GaAlSSe2 in Cc, No. 9 by HSE06 => lattice parameter a 6.624 angstrom, unit cell dimension b 11.69 angstrom, c-axis lattice parameter 6.673 angstrom